DFT results

Task: estimate the DFT (PBEsol) result for the (010) surface of PdNiSi2 (space group P21/m) (6.8 Å film).
Answer: E_vac − EF 4.77 eV

Task: estimate the DFT (PBE) result for the (001) facet of monoclinic tricobalt tetraselenide (16.1-Å-thick slab).
Answer: DOS within ~0.2 eV of EF 0.811 states/eV per atom, spin polarization P close to the Fermi level -12.79 % and highest spin magnetic moment among all atomic sites 0.924 Bohr magnetons

Q: What does DFT (PBE) give for the (11-20) surface of P2-NaCoO2 (space group P63/mmc) (5.9 Å film)?
A: The E_surf is 1.42 J m⁻².

Q: What does GFN1-xTB (tight binding) give for WMoS4 (space group Pmmn)?
A: The volume is 17.3 Å3/atom.

Q: What does DFT-LDA give for Al2CS (space group P3m1)?
A: The conduction-band effective mass is 0.39 m₀.

Q: What does MACE-MPA-0 (machine-learned potential) give for GaAlPSb (space group P2221)?
A: The incompressibility is 66 GPa.

Task: estimate the DFT (PBEsol) result for the (100) facet of Al2NiPt (space group P2_1) (4.7-Å-thick slab).
Answer: E_vac − EF 4.70 eV

Q: What does DFT (PBE) give for GePBr (space group C2) (remark: doubtful)?
A: The DOS within ~0.4 eV of EF is 0.112 states/eV per atom.

Q: What does DFT-LDA give for the (11-20) facet of niobium phosphide (NbP) (space group P-6m2) (8.3-Å-thick slab)?
A: The E_vac − EF is 4.34 eV.

Q: What does revPBE give for In_Cr in rutile chromium dioxide (1/8 substitution)?
A: The DOS within ~0.4 eV of EF is 0.336 states/eV per atom, the total magnetic moment per cell is 13 Bohr magnetons and the highest spin magnetic moment among all atomic sites is 2.083 Bohr magnetons.

Task: estimate the DFT-LDA result for neutral Hf_Ge (site 2 of 2) in ZrHfGe2O8 (space group C2) (24-atom cell, chemical potentials of the pure elements) (remark: doubtful: it includes the strain energy of another functional's geometry).
Answer: formation enthalpy -5.14 eV

Task: estimate the MS2 result for the (110) facet of niobium diarsenide (NbAs2) (space group C2/m) (9.3-Å-thick slab) (remark: doubtful: it includes the strain energy of another functional's geometry).
Answer: E_surf 1.54 J m⁻²